First-principles data

a-InGaZnO4 (cooling rate 270 K/ps), H atom (neighbours Zn at 1.66 Å (which has 3 O), Zn at 1.71 Å (3 O); nearest O at 2.58 and 2.72 Å) at an O vacancy holding one H (charge +1; as H on metal; the missing O was bonded to 2 In and 2 Zn; nearest metals Zn at 1.8 Å, Zn at 1.8 Å, In at 2.6 Å, In at 2.7 Å and Ga at 2.8 Å) by HSE06 on r2SCAN geometries (remark: such values missed their lab check, which had only other elements; a learned potential made the glass) -> ²H quadrupole coupling constant C_Q 0.052 MHz, EFG asymmetry parameter η 0.66